Simulation summary

| formula | system | method | remark | infrared intensity (per cell, field normal to the surface) [km/mol] |
|---|---|---|---|---|
| hydroxylated α-cristobalite SiO2(101) (single silanols, 4.9 OH/nm²) | band of the symmetric C-H stretch of CH3 bonded to C (one mode per cell) at the reacting site after the step O-MoCl4* + AlEt3 → O-MoEtCl3* + AlEt2Cl (earlier: MoCl5 binds at O-H and loses Cl as HCl), 1.6 nm² cell | r²SCAN+rVV10 | not checked against measurements; the product may have lower forms | 0.3 |
| fully H-covered Si(111) surface (one terminal H per first-layer Si) | band of the skeletal bend at Mo bonded to Cl, two O and Si (mixed with the motion of the slab's own bonds; one mode per cell) at the reacting site after the step Si-H* + MoO2Cl2 → Si-MoO2Cl* + HCl, 1.2 nm² cell | PBEsol | not checked against measurements; the product may have lower forms; less sure, as it couples to atoms that were held | 0.2 |
| Mo(110) (clean) | band of the umbrella of CH3 bonded to C (2 modes per cell) at the reacting site after the step AlMe2(OiPr) → AlMe(OiPr)* + Me*, 1.1 nm² cell | PBEsol | not checked against measurements; the product may have lower forms | 9.4 |
| bare amorphous InGaZnO4 | band of the umbrella of CH3 bonded to Ga (one mode per cell) at the reacting site before the step AlMe2* → AlMe* + Me* (earlier: AlMe3 monomer dissociates at its bond to Me), 1.2 nm² cell | rev-vdW-DF2 | not checked against measurements; one small patch, and a learned potential made the glass | 0.2 |